At the r²SCAN+rVV10 level, the reaction Al-O + H2 → Al-H + H-O of one molecule with one Al-O bond in Zr2Al2O7 (amorphous) (single site picked for low TS energy, d(Al–O) = 1.86 Å, attacked Al coordination 5 O, leaving O coordination 2 Al + 2 Zr, angles to the bond at that O = 90°, 132°, 140°) (remark: not checked against measurements; a learned potential made the glass; the search is unsure in glasses with a metal) shows an energy of the pre-reaction complex relative to the gas-phase molecule and the bare glass of 0.94 eV.
According to harmonic transition-state theory on rev-vdW-DF2, the reaction Al(CH3)2Cl* → Al(CH3)2* + Cl* on Al/Ni-terminated NiAl(110) precovered with 3.0 (EtCp) per nm² (1.64 nm² cell) (remark: this method missed its lab check on clean surfaces' barriers; getting through the layer probably has a higher barrier; may be too fast, as any rise to the separated fragments isn't counted) has a log10 of the reactive sticking coefficient at 300 °C, neglecting site blocking by the layer of -8.5.
At the RPBE//rev-vdW-DF2 level, CH3CH(CH)O* dissociation to CH3CHCH* and O* on C54-phase TiSi2(131) with mixed Si/Ti termination (indexed with a < b < c) (remark: not checked against measurements) shows an energy of reaction with all species adsorbed separately of -1.13 eV.
At the r²SCAN+rVV10 level, a free-standing (101) film of 6 cation layers cut from tetragonal (P42/nmc) Hf0.5Zr0.5O2 (indexed on a 3.6 × 3.6 × 5.2 Å cell, Hf and Zr in alternate planes, bare, doped with 1 Mg for Hf and 1 O vacancy per 45 Å² cell, dopants in the outermost cation layer) (remark: not checked against measurements; the doped film is only metastable) shows an ECN_av(Mg) of 4.2, an average Mg bond length of 2.087 angstrom, an average Bader charge of Mg of 1.72 e, a minimum distance between Mg and the oxygen vacancy of 4.00 angstrom and a mean bond-vector change far from the dopant atoms of 0.01 angstrom.
According to HISS, C on O's site with added F near the interface of amorphous SiO2 on amorphous InGaZnO4 (1.7 Å into the amorphous InGaZnO4 from interface 1) (remark: one site in one model; a metastable level in HSE06; the passivant doesn't stay bonded at the defect; includes a wider rearrangement of the stack; an unsure charge correction; the same calculation in HSE06 missed its lab check) has a Fermi level above the amorphous InGaZnO4 VBM at which charge states +4 and +3 have equal formation energy of 1.38 eV.
According to DD-PBE0 on HSE06 geometries, Al on Ga's site next to Cd on Ga's site in wurtzite GaN (P63mc) (charge 0, spin 1/2, about Cs symmetry, nucleus: Ga with 4 N at 1.93 to 1.95 Å, 1.94 Å from the atom with the most spin, mean of 2 alike) (remark: the isotropic part lacks core polarization) has an isotropic hyperfine parameter a(⁶⁹Ga) of -85.4 MHz and a ⁶⁹Ga anisotropic hyperfine parameter b (A∥ = a + 2b) of 1.66 MHz.
At the HSE06 on r²SCAN geometries level, an O atom (bonded to 3 In and 1 Zn; 3.81 Å from the defect) at an O vacancy holding one H (charge -1; as H on metal; the missing O was bonded to 2 In and 1 Ga; nearest metals Ga at 1.6 Å, In at 1.7 Å, In at 2.4 Å, Zn at 3.3 Å and Zn at 3.7 Å) in amorphous oxide with a metal composition of In:Ga:Zn = 5:1:6 (remark: such values missed their lab check; a learned potential made the glass; it may ionize in a larger cell; metals trap two of the electrons, and in HSE06 such forms are almost never as stable as charge +1) shows a ¹⁷O quadrupolar coupling constant C_Q of 1.99 MHz.
At the HSE06 level, the Si–Cl complex (Si_{Al}–Cl_{O}) in alpha-alumina (charge -1, spin 1/2, about C1 symmetry, nucleus: O with 3 Al at 1.83 to 1.94 Å and 1 Si at 1.84 Å, 1.84 Å from the atom with the most spin) shows a local p-channel spin population (PAW-sphere projection) of 0.039 electrons.
According to PBEsol, W_3/m-ZrO2(-111) (clean surface) (adsorbed without reacting with the surface) (remark: the same calculation in r2SCAN+rVV10 missed its lab check; rests on an intact structure that is metastable against reacting with the surface) has a heaped or upright form energy, taken relative to the flat-lying form of 0.55 eV.
According to HSE06 ΔSCF, an O atom (bonded to 3 Al at 1.79 to 1.85 Å; 2.6 Å from the defect's centre; 3.0 Å into the amorphous Al2O3 from the interface) at an O vacancy (charge +2; 2.1 Å into the amorphous Al2O3 from the interface) in a stack of amorphous Al2O3 on amorphous In3GaZn2O8 (remark: atoms' shifts narrowly missed their lab check; one small model of the interface; includes a wider rearrangement of the stack; atoms move off their sites) has an O 1s binding energy shift relative to the average inside the defect-free amorphous Al2O3 of 0.77 eV.
According to LAK on r²SCAN geometries, an O atom (bonded to 2 In and 2 Zn; 2.71 Å from the defect) at interstitial H (charge -1; as H on metal; nearest metals Zn at 1.7 Å, Zn at 1.8 Å, Zn at 1.9 Å, Zn at 2.4 Å and Ga at 3.1 Å) in amorphous In-Ga-Zn oxide (In:Ga:Zn = 1:3:6) (remark: such values missed their lab check; a learned potential made the glass; usually not the lowest form at this charge; includes a lasting rearrangement of the glass) has a ¹⁷O quadrupolar coupling constant C_Q of -3.02 MHz.
According to r²SCAN with HSE06 band edges, a B-on-Zr substitution in lead zirconate (#55) (each chemical potential set to the energy per atom of the pure element) (remark: not checked against measurements) has a defect formation enthalpy with the Fermi energy at midgap of 5.03 eV and an energetically most favorable charge state, Fermi level halfway between VBM and CBM of -1 e.
According to r²SCAN on r²SCAN+rVV10 geometries, the reaction Al-O + CH3OH → Al-OCH3 + H-O of one molecule with one Al-O bond in LaAlO3 (amorphous) (reaction at the bond whose TS lies lowest of those examined) (remark: barely checked against measurements; a learned potential made the glass; probably about 0.2 eV too low, to judge by coupled cluster on molecules; the search is unsure in glasses with a metal; the molecule may have easier ways to react; the attacked bond doesn't fully break) has an activation energy relative to the molecule's lowest-energy state next to the bond of 0.40 eV.
According to r²SCAN+rVV10//rev-vdW-DF2, the reaction Rh(hfac)(CO)2* → Rh(CO)2* + hfac* on Rh(111) precovered with 2.5 I per nm² (1.57 nm² cell, hfac: hexafluoroacetylacetonate) (remark: the same calculation in rev-vdW-DF2 missed its lab check on clean surfaces' barriers; the barrier may be too high, as the path starts above the reactants' lowest state; the slab's lower magnetic state isn't used; the clean surface's cell may differ in width) has a coverage-induced shift of the transition-state energy from its clean-surface value, both relative to the gas phase of 0.42 eV.
At the r²SCAN+rVV10 level, Ce-doped SrHfO3 perovskite (1 Ce replacing Hf per 8 f.u.) (relaxed to zero stress, P-1 symmetry, referred to the pseudocubic cell with a ≤ b ≤ c) (remark: not checked against measurements) shows a lattice constant a of 4.098 angstrom, a length of lattice vector b of 4.103 angstrom, a unit-cell dimension c of 4.105 angstrom, a volume per formula unit of 69.03 Å³, a mean interoctahedral B–X–B bond angle of 155.7 degrees and a largest departure of a unit-cell angle from 90° of 0.4 degrees.
At the r²SCAN with HSE06 band edges level, a Co-on-Al substitution in ordered In0.5Al0.5P (#115) (remark: such peaks were too low in GaN; this method missed its lab check on levels) shows a free-to-bound emission peak (radiative electron capture, initial q = 0) of 1.56 eV.
According to r2SCAN, an Ag-on-Al substitution in ordered AlSb0.125As0.875 (#216) (site 16e of an ordered alloy, 4 As neighbours, ⟨d⟩ = 2.48 Å) (remark: the spin is unsure) has a no. of unpaired e⁻ (charge -1) of 1 and a no. of unpaired e⁻ (charge -2) of 0.0.
According to ωB97X-D3(BJ), the reactant complex of the gas-phase abstraction Co(Me-amd)2 + H → Co(CH3NC(CH2)NCH3)(Me-amd) + H2 (quintet; Me-amd: N,N'-dimethylacetamidinate) has a ΔS(298 K, 1 bar) relative to separated reactants of -58.0 J/(mol K), a Σq_Hirshfeld (atoms of reactant 1) of -0.03 e and a net spin population on the first reactant fragment of 3.07.
According to r²SCAN+rVV10, the reaction Si-O + H2 → Si-H + H-O of one molecule with one Si-O bond in Si4O5N2 (amorphous) (one representative site, d(Si–O) = 1.65 Å, ∠Si–O–Si = 139°, attacked Si bound to 2 O + 2 N, leaving O to 2 Si) (remark: a learned potential made the glass; the highest of 2 saddles) has a zero-point energy (ZPE) contribution to the transition state energy, referenced to the isolated molecule and the empty glass of 0.15 eV.
At the HSE06+D3(BJ) level, an S vacancy with added Cl near the interface of amorphous Al2O3 on monolayer MoS2 (1.5 Å into the monolayer MoS2 from interface 1) (remark: one site in one model; a broken-symmetry spin state; this method missed its lab check) shows an isotropic 95Mo hyperfine parameter at the most spin-polarized atom in charge state -2 of 43.8 MHz.
According to HSE06 on r²SCAN geometries, an O atom (bonded to 3 In and 1 Zn; 3.02 Å from the defect) at an O vacancy holding two H (charge 0; as two H on metals; the missing O was bonded to 2 Ga and 1 Zn; nearest metals Ga at 1.6 Å, Ga at 2.1 Å, Zn at 2.1 Å, Ga at 3.2 Å and In at 3.5 Å) in amorphous oxide with a metal composition of In:Ga:Zn = 10:1:1 (remark: such values missed their lab check; a learned potential made the glass; includes a lasting rearrangement of the glass) has a ¹⁷O quadrupolar coupling constant C_Q of 2.95 MHz.
According to RPBE, an O vacancy (V_O) near the interface in La-doped HfO2 on SiO2 on Si(001) (4.8 Å into the amorphous HfO2 from interface 2, the first interface of SiO2 with HfO2, total charge 0, reaction: the O vacancy + H2 → 2 H on its cations) (remark: one path at one site in one model; the reactants have a lower arrangement; not checked against measurements) has an initial-state energy relative to the isolated neutral site and gas-phase H2 of 0.45 eV.
According to r²SCAN+rVV10, an unsupported orthorhombic TiO2(110) film (α-PbO2 type, Pbcn, 4 cation layers) (planes indexed using lattice constants 4.5, 5.5, 4.9 Å, after adsorption of 3 H2O on each face of the 35 Å² cell) (remark: not checked against measurements; these methods wrongly put other TiO2 phases below rutile) has a total energy referenced to the bulk P42/mnm rutile phase and isolated H2O molecules (T = 0 K) of -118.0 meV per cation and a total energy of the uncleaved crystal relative to that of bulk rutile (space group P42/mnm) of -26.6 meV per cation.
According to G0W0@ωB97X-D3(BJ)//ωB97X-D3(BJ), gaseous HfH(vinyl)3 (name: hydridotrivinylhafnium) (remark: not checked against measurements) has a binding energy of occupied level 1, counted from the highest, with levels of like energy grouped of 9.8 eV, a binding energy of occupied level 2, counted from the highest, with levels of like energy grouped of 9.9 eV, a binding energy of occupied level 3, counted from the highest, with levels of like energy grouped of 9.9 eV, a binding energy of occupied level 4, counted from the highest, with levels of like energy grouped of 10.1 eV, a binding energy of occupied level 5, counted from the highest, with levels of like energy grouped of 10.8 eV and a binding energy of occupied level 6, counted from the highest, with levels of like energy grouped of 13.9 eV.